First-principles data

crystal, symmetry, case, functional, remark, result, experimental value
orthorhombic CrMnBi2, Pnnm, -, DFT (r2SCAN), -, total magnetic moment per atom 1.75 μ_B/atom, -
ω-Nb, P6/mmm, -, PET-MAD-S 1.6 (machine-learned potential), without LO-TO splitting, maximum zone-center phonon frequency (no LO-TO splitting) 198 1/cm, -
orthorhombic Co2C, Pnnm, applied [001]–[010] shear of +4.5%, PET-MAD-S 1.6 (machine-learned potential), -, ΔE vs. the undeformed cell 5.434 meV/atom; shearing stress (τ) 4.349 GPa, -
monoclinic Ga2AlPAs2, Pm, -1% biaxial strain parallel to (001), SevenNet-0 (machine-learned potential), -, volume 22.4 Å3/atom, -
tetragonal Sr2FeO3Cl, P4/nmm, -3% [110] uniaxial strain, DFT (PBEsol), -, a 3.828 angstrom; lattice parameter c 14.52 angstrom; ρ_calc 4.914 g/cm³; mean nearest-neighbour distance 2.232 angstrom; shortest Fe nearest-neighbour distance 1.923 angstrom; distance from Fe to its farthest first-shell neighbor 1.938 angstrom, "unstrained Sr2FeO3Cl (P4/nmm): a = 3.92, c = 14.297 Å"
monoclinic ordered In0.5Al1.5O3, Cm, -, DFT (r2SCAN), doubtful, m_h* (harmonic average over directions) 1.742 mₑ, -
tetragonal ordered Cs0.5Rb0.5Br, P4/mmm, in the CsRbCl2 lattice, PBE+D3(BJ), -, effective mass of electrons 0.34 mₑ, -
K4V5O12, P-3m1, -, PBE+U, -, a 5.552 angstrom; lattice parameter c 9.830 angstrom, -
Fe4RhCo3, P4/mmm, at 9 GPa, DFT (PBE), -, total magnetic moment per atom 2.18 μ_B/atom, -
trigonal Sc2InN3, P-3m1, -2% [0001] uniaxial strain, DFT (PBEsol), -, effective mass of electrons 0.51 mₑ, -
CdHg2Te3, P3m1, -, Stillinger-Weber (force field), -, volume 33.8 Å3/atom, -
AlN, -, sheet, HSE06@PBE, -, calculated minimum direct band gap 4.874 eV, -